Relaxed structures from a DFT study of N on O's site near the interface of amorphous HfO2 on amorphous InGa3Zn2O8

They can include metastable forms and reference structures, such as a clean host or a free molecule. Learned potentials proposed many of the starting structures, and made any amorphous part.

A periodic cell (Ga60Hf80In20NO319Zn40, charge +2, net moment 1 μB), relaxed in HSE06:
520
Lattice="11 11 0 -11 11 0 0 0 25.96" pbc="T T T"
O 6.262 8.385 0.035
Ga 0.838 4.813 0.221
Ga 0.871 15.891 0.167
O 0.612 1.313 0.402
O 0.621 12.34 0.375
Ga 1.791 9.31 0.577
Ga -9.175 9.364 0.57
O -6.677 10.98 0.644
O 4.499 5.734 0.736
O 4.269 10.977 0.668
O 4.513 16.74 0.713
O 0.574 7.964 0.808
O 0.576 19.03 0.757
O 3.442 8.448 0.919
O -7.531 8.462 0.911
O -0.732 16.866 0.918
O -0.752 5.803 0.979
Zn -6.253 12.882 1.003
Zn 4.747 12.887 0.991
In -1.294 2.416 1.107
In -1.262 13.447 1.103
O 7.69 9.945 1.338
O -3.312 9.973 1.319
O 1.819 5.48 1.693
O -3.821 5.846 1.704
Zn 7.261 11.843 1.728
Zn -3.728 11.859 1.715
O 1.825 16.512 1.667
O -3.818 16.874 1.726
Zn -3.92 7.955 1.792
Zn 7.076 7.968 1.813
In -1.246 9.827 1.859
In 9.764 9.827 1.859
O -10.004 10.346 1.946
O 0.998 10.343 1.93
Ga -6.495 9.778 2.091
Ga 4.492 9.768 2.102
Ga 1.386 12.283 2.13
O -4.793 13.62 2.145
O 6.206 13.604 2.144
Zn -5.297 15.581 2.1
Zn 5.715 15.567 2.111
Ga -9.622 12.285 2.151
O -7.868 13.012 2.185
O 3.134 13.023 2.172
Ga 0.495 17.781 2.245
Ga 0.503 6.745 2.289
O -1.968 7.791 2.336
O -1.94 18.797 2.348
O 0.565 3.016 2.402
O 0.575 14.017 2.392
Ga -2.115 5.582 2.541
In 3.449 6.764 2.461
O -1.669 11.874 2.477
O 9.31 11.858 2.49
O -2.118 14.732 2.538
Ga -2.103 16.613 2.546
In 3.456 17.77 2.45
O -2.132 3.702 2.55
Zn 2.618 3.83 2.708
Zn 2.612 14.841 2.689
O -5.78 8.074 2.855
O 5.209 8.08 2.863
O 5.758 11.049 3.009
O -5.241 11.052 2.999
O 1.697 18.858 3.129
O 1.698 7.846 3.16
O 4.219 4.917 3.373
O -7.682 10.168 3.446
O 4.221 15.909 3.356
O 3.313 10.173 3.453
O -0.402 16.779 3.527
O -0.425 5.776 3.57
Zn 7.543 13.85 3.642
Zn -3.453 13.873 3.623
Ga -9.508 9.657 3.732
Ga 1.487 9.66 3.722
Zn -6.969 12 3.71
Zn 4.029 12.011 3.698
Ga 0.157 4.055 3.903
Ga 0.171 15.065 3.886
O -0.722 9.649 3.99
O -0.721 20.656 4.003
O -9.841 11.749 4.082
O 1.16 11.758 4.058
O -2.837 6.046 4.291
O -2.8 17.068 4.302
In -1.957 7.946 4.486
Ga -4.264 10.648 4.478
Ga 6.734 10.665 4.5
In -0.921 11.809 4.5
In 10.08 11.792 4.532
In -1.96 18.976 4.504
O 1.891 4.273 4.565
O 1.902 15.26 4.563
Ga -5.552 7.869 4.701
Ga 5.433 7.894 4.71
O -3.908 8.882 4.676
O 7.087 8.897 4.673
O 3.479 6.921 4.873
O -2.988 11.975 4.931
O 3.463 17.889 4.857
O -0.786 2.956 5.036
O 8.026 11.961 4.978
O -0.756 13.977 5.039
O -4.401 14.601 5.08
O 6.586 14.561 5.096
Ga 3.444 5.076 5.151
Ga 3.468 16.044 5.152
O -7.315 12.948 5.285
O 3.691 12.951 5.28
Ga -3.79 5.181 5.563
O 1.615 9.34 5.576
Ga -3.781 16.218 5.554
O 1.607 20.306 5.582
O -5.115 6.426 5.709
O 5.917 6.476 5.725
O -5.124 11.23 5.994
O 5.89 11.242 6.023
In -9.099 12.251 6.028
In 1.9 12.259 6.006
Ga 2.756 8.055 6.105
Zn -5.941 13.932 6.146
Ga 2.754 19.02 6.096
Zn 5.079 13.876 6.193
O -6.438 8.693 6.311
O 4.565 8.72 6.331
O -1.261 7.893 6.433
O -0.199 11.339 6.529
O -1.278 18.915 6.46
O -0.192 0.336 6.588
Zn 0.005 9.328 6.652
Zn 0.015 20.331 6.697
Ga -0.586 3.387 6.804
O 4.086 4.567 6.806
Ga -3.54 12.116 6.752
Ga 7.485 12.093 6.814
Ga -0.551 14.408 6.808
O 4.074 15.514 6.828
Ga -6.282 10.37 7.101
Ga 4.732 10.392 7.134
O 1.048 2.675 7.278
O -0.477 5.142 7.257
O -3.06 5.158 7.28
O 1.04 13.628 7.329
O -0.466 16.146 7.33
O -3.053 16.218 7.276
Zn -5.325 7.247 7.397
Zn 5.657 7.279 7.411
O -7.981 11.023 7.404
O 3.026 11.044 7.39
O -4.666 13.352 7.54
O -1.896 2.301 7.628
Ga -1.878 6.595 7.591
O -1.916 13.337 7.57
O 6.342 13.315 7.61
Ga -1.86 17.626 7.624
O 2.018 7.458 7.671
O 2.049 18.419 7.677
O -2.685 10.777 7.781
O 8.327 10.754 7.856
Zn 0.91 5.91 8.223
O -3.565 7.636 8.178
Ga -1.066 11.65 8.176
O 7.392 7.656 8.286
Ga 9.954 11.607 8.282
Zn 0.93 16.911 8.289
O 0.391 9.862 8.637
O -5.207 10.344 8.584
O 5.772 10.385 8.636
In -3.298 3.593 8.729
Ga 4.187 4.725 8.735
In -3.304 14.641 8.67
Ga 4.218 15.671 8.75
O 0.379 20.847 8.682
Ga -3.506 9.389 8.809
O -6.437 6.673 8.866
O 4.532 6.685 8.867
Ga 7.454 9.425 8.917
Ga -8.822 10.404 8.934
Ga 2.182 10.388 8.891
Zn 1.663 2.696 9.014
Zn 1.776 13.693 9.034
Zn -5.496 12.566 9.097
O -7.283 13.936 9.054
O -0.808 6.896 9.186
Zn 5.53 12.522 9.215
O 3.768 13.888 9.171
O -0.808 17.945 9.223
Ga 2.825 7.423 9.403
Ga 2.881 18.417 9.387
O -7.547 9.216 9.544
O 3.44 9.204 9.522
O 2.333 5.523 9.553
O 6.002 15.634 9.556
O -4.997 15.654 9.553
O 2.391 16.475 9.588
Ga -0.268 8.699 9.963
O -9.115 11.839 9.996
O 1.964 11.819 9.991
O -1.08 12.027 10.003
In 6.341 6.665 10.149
O -2.024 9.326 10.105
O 9.94 11.971 10.125
O -3.821 13.1 10.073
Ga -0.265 19.762 10.082
In -4.67 6.625 10.177
O 8.93 9.325 10.219
O 7.218 13.03 10.166
O -4.529 8.802 10.42
O -2.136 4.161 10.482
O 6.406 8.852 10.532
Ga -6.052 9.924 10.509
O -2.17 15.215 10.481
O 1.398 18.848 10.544
O 1.328 7.884 10.575
Ga 4.83 9.89 10.641
O -6.189 11.742 10.629
O 1.047 3.253 10.723
Ga -1.453 5.873 10.661
O 1.038 14.224 10.739
Ga -1.467 16.924 10.661
O 4.857 11.704 10.794
Ga -2.667 11.992 10.957
In -7.634 13.133 11.017
Zn 0.476 11.525 11.135
Ga 8.343 11.879 11.083
O -2.858 6.864 11.165
In 3.362 13.002 11.191
O -2.872 17.872 11.244
Zn -10.483 11.48 11.347
Ga 1.787 4.894 11.37
Ga 1.83 15.835 11.374
O 3.485 4.143 11.598
Ga -3.035 8.813 11.641
Zn -3.836 14.492 11.566
O -0.036 5.438 11.704
Zn 7.321 14.435 11.654
O 3.492 15.008 11.733
O -0.04 16.44 11.695
O -5.929 6.66 11.85
O 5.135 6.692 11.824
Ga 7.899 8.779 11.763
O 0.121 9.676 11.835
O 0.176 20.622 11.855
In -0.738 14.244 12.045
In -0.65 3.121 12.097
O -3.314 10.734 12.121
O 4.334 9.377 12.323
O -6.299 9.488 12.276
O 7.686 10.645 12.298
Ga 1.367 19.126 12.398
Ga 4.708 5.104 12.48
Ga 1.132 8.12 12.471
O -2.605 13.155 12.472
Ga 4.734 16.036 12.507
O 8.439 13.047 12.569
O 2.084 6.448 12.825
O -8.016 12.193 12.76
O 0.008 12.379 12.839
O 2.157 17.344 12.797
O 0.218 1.415 13.002
O 2.837 12.054 12.961
O -5.009 14.895 12.97
O 6.231 15.121 13.001
Zn -5.304 8.071 13.105
Zn 5.532 8.129 13.134
O 1.313 3.894 13.316
O -3.4 8.298 13.345
Zn -7.439 10.455 13.313
O 1.194 14.844 13.333
O -0.408 7.512 13.431
O 7.444 8.176 13.45
O -0.165 18.638 13.427
Zn -0.549 10.45 13.45
Zn 3.397 10.286 13.639
O -1.298 4.229 13.796
Hf 0.214 16.695 13.82
Zn -0.622 20.514 13.803
Hf 0.213 5.601 13.86
O -8.548 8.718 13.892
O -1.363 15.425 13.855
Hf 1.852 2.147 14.05
Hf -3.556 11.802 13.964
O 2.05 8.715 14.078
Hf 1.568 13.082 14.072
Hf 7.56 11.747 14.168
O 4.311 5.423 14.288
O 4.244 16.197 14.356
Zn -2.033 7.59 14.525
O -2.05 10.738 14.639
Hf 3.161 17.891 14.626
Hf 3.089 6.977 14.684
Zn -3.077 17.807 14.658
O 9.012 10.545 14.753
O -5.204 12.879 14.789
O 5.849 13.054 14.777
O -6.039 7.798 14.901
O 4.796 8.047 14.943
Hf -5.675 14.844 15.042
O 0.474 10.807 15.112
O -7.788 11.222 15.128
Hf 5.716 15.023 15.065
O -4.709 10.482 15.206
O 6.12 10.636 15.315
O -2.522 13.149 15.272
O 1.561 16.784 15.342
O 0.501 21.172 15.307
O 1.613 5.73 15.368
O 8.753 13.014 15.365
O -7.705 14.091 15.351
O -3.843 15.999 15.366
O 3.041 13.523 15.505
N -1.201 17.454 15.46
O -0.947 5.961 15.63
O 3.297 10.626 15.559
O -3.677 5.007 15.658
Hf -2.057 15.038 15.739
O 0.878 1.832 15.803
Hf -1.828 4.047 15.783
O 0.423 13.216 15.755
Hf -8.749 9.73 16.046
Hf 10.197 11.633 16.083
Hf -1.078 11.869 16.062
Hf 4.61 12.033 16.101
O -2.959 7.968 16.159
Hf 1.536 9.475 16.154
Hf -6.083 11.655 16.211
Hf -4.837 8.698 16.303
O 7.475 7.602 16.415
Hf 5.881 8.901 16.48
O -0.849 18.271 16.476
O 2.588 7.7 16.613
O 2.585 18.683 16.574
O -0.088 8.193 16.78
O 0.001 3.989 16.906
O -0.106 15.302 16.913
Hf 2.003 3.168 17.041
O -6.525 9.698 17.004
O -5.509 14.978 17.048
Hf 0.628 6.289 17.074
Hf 1.798 13.961 17.14
O 5.382 14.916 17.068
Hf 0.891 17.192 17.224
O 9.916 10.152 17.518
O -1.199 10.467 17.518
O -5.477 7.104 17.572
O 5.193 7.182 17.593
O -2.614 15.471 17.615
O -2.501 4.106 17.713
O -4.91 12.128 17.738
O 5.87 12.177 17.653
O -7.372 12.933 17.728
Hf -4.323 16.718 17.746
Hf -4.079 5.449 17.843
O -8.921 10.458 17.808
O -1.497 12.992 17.787
Hf -2.208 19.411 17.814
O -1.199 1.629 17.874
Hf -1.99 8.54 17.863
O 7.258 9.656 17.922
O 2.011 10.134 17.909
O 3.421 12.876 17.907
O 2.166 4.954 17.999
O 4.745 9.733 17.993
O 2.152 15.804 18.025
O -3.851 9.536 18.088
Hf -7.232 7.82 18.442
Hf 3.521 8.079 18.492
O 0.951 12.768 18.529
O 1.267 2.175 18.64
O -2.77 6.755 18.667
Hf 5.221 13.8 18.842
Hf -5.687 13.861 18.812
Hf -1.001 14.752 18.827
Hf -0.797 3.509 18.854
O -0.262 5.669 18.851
O -0.255 16.78 18.942
O -2.965 17.841 18.869
O 1.546 7.52 19.011
O 1.66 18.477 18.951
Hf -0.895 11.572 19.191
Hf -8.388 11.788 19.227
Hf 6.283 10.922 19.275
Hf 9.981 11.209 19.28
Hf 2.605 11.478 19.345
Hf -4.467 11.031 19.446
O -5.043 15.832 19.394
O 6.147 15.628 19.48
O -0.951 19.384 19.495
O -0.926 8.378 19.594
O 3.786 17.213 19.642
O 3.731 6.512 19.782
O 6.858 13.007 19.819
Hf 1.722 5.634 19.946
O -7.105 9.166 19.852
O -4.053 13.134 19.864
O -10.174 10.716 20.028
O 4.546 11.919 20.022
O -6.378 11.95 19.959
Hf 1.727 16.584 20.044
O 3.116 9.449 20.144
O 8.242 10.711 20.112
O -2.089 4.376 20.219
O -2.526 10.816 20.15
O 0.69 10.815 20.182
O -2.227 15.53 20.178
O 0.699 14.882 20.3
O -1.062 1.929 20.414
O 0.659 3.94 20.424
Hf -1.546 6.384 20.425
O -1.197 13.166 20.434
O -6.83 14.414 20.417
O 4.152 14.419 20.473
Hf -1.625 17.461 20.469
Hf 0.778 19.748 20.537
Hf 0.884 8.78 20.575
O 6.046 9.721 20.992
O -4.704 9.864 21.132
O 2.292 12.629 21.133
Hf 4.689 5.311 21.186
O -8.681 12.609 21.175
Hf 7.567 14.256 21.247
O 0.369 6.755 21.271
O -2.903 7.642 21.318
Hf 4.718 16.26 21.262
O 0.369 17.778 21.302
Hf -3.357 14.282 21.362
O -2.927 18.699 21.408
Hf 0.521 2.306 21.576
Hf 0.485 13.282 21.567
O 2.602 5.524 21.776
Hf -6.516 9.048 21.808
O 2.635 16.616 21.817
Hf 4.265 8.999 21.913
Hf -2.749 9.579 21.865
Hf 7.966 9.623 21.856
O 2.305 19.483 21.946
O -0.762 20.542 21.856
O -4.383 4.871 22.008
O -5.676 7.163 21.965
O -0.624 9.444 22.001
Hf -6.809 13.004 22.02
Hf 4.151 12.98 22.036
O -4.403 15.905 21.968
O 5.258 7.16 22.054
O 2.233 8.374 22.178
O -1.887 5.632 22.422
O -1.938 16.614 22.419
O 4.132 10.932 22.536
O -6.799 10.959 22.494
O 6.167 13.114 22.498
O -4.779 13.162 22.518
O -2.353 2.807 22.912
Hf -3.728 6.644 22.935
O -6.774 14.959 22.907
O 4.209 14.967 22.926
O -2.293 13.799 22.994
Hf -3.817 17.651 22.969
Hf 1.592 6.689 23.104
O 0.436 14.485 23.134
Hf 1.675 17.867 23.101
O 0.433 3.455 23.19
O 0.404 0.923 23.261
O 0.432 11.938 23.252
O -3.667 8.65 23.523
O 7.15 8.684 23.542
O -2.234 10.711 23.54
O 8.617 10.748 23.486
Hf -0.408 21.176 23.721
Hf -0.241 10.122 23.839
Hf -1.391 4.36 23.903
Hf -1.37 15.41 23.917
O 0.306 19.257 23.902
O 0.308 8.142 24.004
O -6.697 8.903 23.985
O 4.226 8.906 24.038
O -7.839 12.702 24.023
O 3.135 12.696 24.043
O 3.098 6.335 24.41
Hf -3.92 13.197 24.434
Hf 7.066 13.169 24.387
O 3.105 17.402 24.418
O 0.289 5.747 24.546
O 5.793 5.949 24.491
O -5.204 5.966 24.454
Hf -7.065 10.842 24.538
O 0.327 16.832 24.474
Hf 3.888 10.844 24.578
Hf 1.261 2.164 24.699
O -2.477 6.428 24.698
O -4.898 11.286 24.656
O 6.023 11.282 24.671
Hf 1.246 13.215 24.674
O -2.485 17.517 24.689
Hf 4.118 4.466 24.795
Hf 4.142 15.5 24.82
O 1.862 10.245 24.966
O -9.036 10.29 24.974
O -3.001 3.858 25.083
O -2.992 14.927 25.081
Hf -3.465 9.957 25.161
Hf 7.46 9.956 25.189
Hf -0.825 7.318 25.437
Hf 4.618 7.437 25.379
Hf -6.336 7.472 25.364
O -5.601 13.989 25.41
O 5.39 13.991 25.395
Hf -0.802 18.38 25.374
O 2.313 3.802 25.493
O -0.327 14.528 25.547
O 2.32 14.849 25.461
O -1.42 20.406 25.494
O -0.357 3.465 25.558
O -1.36 9.384 25.573
Zn -3.808 5.442 25.808
Zn -3.785 16.494 25.831
O 8.161 12.224 25.875
O -2.792 12.289 25.896
O -4.668 8.371 25.954
